Simulation summary

With HISS, we obtain for F_O in amorphous In-Ga-Zn-O (In:Ga:Zn = 2:1:2) (parent site O, CN = 3: Ga (1.80 Å), Zn (1.96 Å), In (2.10 Å)) (remark: a learned potential made the glass; not checked against measurements; one site in one model) a Fermi level, counted upwards from the conduction band minimum, at which the ion takes two electrons and parts into a neutral O vacancy and a distant ion (charge +1) of -0.11 eV.
Calculations on F_O in amorphous In-Ga oxide (In:Ga = 3:1) (at an O site with original bond lengths of 1.93 and 1.93 Å (Ga–O) and 2.13 Å (In–O)) with DFT (r2SCAN) (remark: a learned potential made the glass; not checked against measurements; one site in one model) yield a Fermi level, counted upwards from the conduction band minimum, at which the ion takes two electrons and parts into a neutral O vacancy and a distant ion (charge +1) of 1.00 eV.
With DFT (r2SCAN), we obtain for F_O in amorphous In-Ga-Zn-O (In:Ga:Zn = 5:1:6) (O site, original bond lengths Zn–O 2.02 Å, In–O 2.14 Å, Zn–O 2.24 Å, In–O 2.36 Å) (remark: a learned potential made the glass; not checked against measurements; one site in one model) a Fermi level, counted upwards from the conduction band minimum, at which the ion takes two electrons and parts into a neutral O vacancy and a distant ion (charge +1) of 0.85 eV.
Calculations on F_O in amorphous In-Ga-Zn-O (In:Ga:Zn = 10:1:1) (O site originally coordinated by three In atoms at 2.07, 2.10 and 2.16 Å) with DFT (r2SCAN) (remark: a learned potential made the glass; not checked against measurements; one site in one model) yield a Fermi level, counted upwards from the conduction band minimum, at which the ion takes two electrons and parts into a neutral O vacancy and a distant ion (charge +1) of 1.09 eV.
With hybrid DFT (HSE06), we obtain for F_O in amorphous Ga-Zn oxide (Ga:Zn = 1:5) (O site with d(O–Ga) = 1.87 Å and d(O–Zn) = 2.02, 2.03, 2.12 Å in the defect-free cell) (remark: a learned potential made the glass; not checked against measurements; one site in one model; includes a lasting rearrangement of the glass) a Fermi level, counted upwards from the conduction band minimum, at which the ion takes two electrons and parts into a neutral O vacancy and a distant ion (charge +1) of 0.66 eV.
Calculations on Cl on O's site in amorphous Ga-Zn oxide (Ga:Zn = 5:1) (at an O site originally bonded to Ga at 1.84 Å, Ga at 1.92 Å, Ga at 1.96 Å) with DFT (r2SCAN) (remark: a learned potential made the glass; not checked against measurements; one site in one model) yield a Fermi level, counted upwards from the conduction band minimum, at which the ion takes two electrons and parts into a neutral O vacancy and a distant ion (charge +1) of 0.40 eV.
Calculations on the fluorine-on-oxygen substitutional defect in InGaZnO₄ (amorphous, low density, 5.24 g/cm³) (parent site O, CN = 3: Ga (1.91 Å), Zn (1.95 Å), In (2.17 Å)) with hybrid DFT (HSE06) (remark: a learned potential made the glass; not checked against measurements; one site in one model) yield a Fermi level, counted upwards from the conduction band minimum, at which the ion takes two electrons and parts into a neutral O vacancy and a distant ion (charge +1) of 0.25 eV.
Calculations on Cl_O in amorphous In-Zn oxide (In:Zn = 2:1) (O site, first shell in the undefected cell: 2 Zn at 1.96, 2.04 Å + 2 In at 2.13, 2.20 Å) with DFT (r2SCAN) (remark: a learned potential made the glass; not checked against measurements; one site in one model) yield a Fermi level, counted upwards from the conduction band minimum, at which the ion takes two electrons and parts into a neutral O vacancy and a distant ion (charge +1) of 0.96 eV.
With HSE06 (relaxed in HSE06), we obtain for F_O in amorphous In-Ga oxide (In:Ga = 1:2) (O site, first shell in the undefected cell: 2 Ga at 1.89, 2.10 Å + 2 In at 2.21, 2.24 Å) (remark: a learned potential made the glass; not checked against measurements; one site in one model; may include the glass's own relaxation) a Fermi level, counted upwards from the conduction band minimum, at which the ion takes two electrons and parts into a neutral O vacancy and a distant ion (charge +1) of 0.47 eV.
Calculations on F_O in amorphous In-Ga-Zn-O (In:Ga:Zn = 1:4:1) (at an O site with original bond lengths of 1.82 and 1.83 Å (Ga–O) and 2.02 Å (Zn–O)) with DD-PBE0 (remark: a learned potential made the glass; not checked against measurements; one site in one model; it settled at another place or with other bonds; includes a lasting rearrangement of the glass) yield a Fermi level, counted upwards from the conduction band minimum, at which the ion takes two electrons and parts into a neutral O vacancy and a distant ion (charge +1) of -0.23 eV.
Calculations on F_O in amorphous In-Ga-Zn-O (In:Ga:Zn = 2:1:1) (O site, pre-defect nearest-neighbor distances 1.86 Å (Ga), 1.88 Å (Ga), 2.10 Å (Zn), 2.14 Å (In)) with hybrid DFT (HSE06) (remark: a learned potential made the glass; not checked against measurements; one site in one model; includes a lasting rearrangement of the glass) yield a Fermi level, counted upwards from the conduction band minimum, at which the ion takes two electrons and parts into a neutral O vacancy and a distant ion (charge +1) of 0.69 eV.
With HISS, we obtain for F on O's site in amorphous In-Ga-Zn oxide (In:Ga:Zn = 1:1:2) (at an O site originally bonded to Ga at 1.84 Å, Ga at 1.88 Å, Zn at 1.97 Å) (remark: a learned potential made the glass; not checked against measurements; one site in one model; includes a lasting rearrangement of the glass) a Fermi level, counted upwards from the conduction band minimum, at which the ion takes two electrons and parts into a neutral O vacancy and a distant ion (charge +1) of 0.34 eV.
Calculations on F on O's site in amorphous In-Ga-Zn oxide (In:Ga:Zn = 2:3:1) (at an O site originally bonded to Ga at 1.84 Å, Ga at 1.87 Å, In at 2.07 Å) with HISS (remark: a learned potential made the glass; not checked against measurements; one site in one model) yield a Fermi level, counted upwards from the conduction band minimum, at which the ion takes two electrons and parts into a neutral O vacancy and a distant ion (charge +1) of -0.20 eV.
With HISS, we obtain for F on O's site in amorphous In-Ga oxide (In:Ga = 2:1) (mean over sites) (remark: a learned potential made the glass; not checked against measurements; the sites that gave a value needn't be typical; some of the neutral vacancies are shallow in r2SCAN, and may ionise in a larger cell) a Fermi level, counted upwards from the conduction band minimum, at which the ion takes two electrons and parts into a neutral O vacancy and a distant ion (charge +1) of 0.63 eV.
Calculations on F_O in amorphous In-Ga-Zn-O (In:Ga:Zn = 1:2:1) (at an O site with original bond lengths of 1.87 and 1.91 Å (Zn–O) and 1.99 Å (In–O)) with hybrid DFT (HSE06) (remark: a learned potential made the glass; not checked against measurements; one site in one model) yield a Fermi level, counted upwards from the conduction band minimum, at which the ion takes two electrons and parts into a neutral O vacancy and a distant ion (charge +1) of 0.07 eV.
Calculations on F_O in amorphous In-Zn oxide (In:Zn = 1:3) (O site, first shell in the undefected cell: 2 Zn at 1.99, 2.02 Å + 2 In at 2.13, 2.30 Å) with HISS (remark: a learned potential made the glass; not checked against measurements; one site in one model; includes a lasting rearrangement of the glass) yield a Fermi level, counted upwards from the conduction band minimum, at which the ion takes two electrons and parts into a neutral O vacancy and a distant ion (charge +1) of 0.72 eV.
Calculations on F_O in amorphous In-Ga-Zn-O (In:Ga:Zn = 3:1:1) (at an O site with original bond lengths of 1.85 and 1.95 Å (Ga–O) and 2.16 Å (In–O)) with DFT (r2SCAN) (remark: a learned potential made the glass; not checked against measurements; one site in one model) yield a Fermi level, counted upwards from the conduction band minimum, at which the ion takes two electrons and parts into a neutral O vacancy and a distant ion (charge +1) of 1.43 eV.